Computed values

* Ta2W3N5 (P-6m2): rVV10 theoretical band gap 0.00 eV
* InAlPAs (R3m), -2% isotropic strain within the (10-10) plane: HSE06@PBE theoretical band gap 1.43 eV